compound, symmetry, theory, remark, K/μ, P-wave velocity VP [km s⁻¹], shear sound velocity [km s⁻¹], mean sound velocity vm [km s⁻¹], Debye temperature TD [K], "κph,min [W/(m K)]"
silver antimonate (AgSbO3), "C2/m, no. 12", r2SCAN, -, 4.09, 4.50, 1.93, 2.18, 268, 0.79
RbHg2, "Imma, no. 74", r2SCAN, "metallic, and in good metals electrons carry most of the heat", 2.53, 1.68, 0.86, 0.96, 87, 0.18
Sr3YFeO6, "R-3c, no. 167", r2SCAN+U, -, 1.74, 6.11, 3.49, 3.88, 475, 1.2
HoMnB4, "Pbam, no. 55", r2SCAN, "metallic, and in good metals electrons carry most of the heat", 0.98, 7.78, 5.12, 5.60, 786, 2.2